Computed values

- orthorhombic Rb2KOCl (110) in Cmcm, orthorhombic, d_slab = 3.9 Å: optPBE-vdW (remark: doubtful: it includes the strain energy of another functional's geometry) γ_surf 0.34 J m-2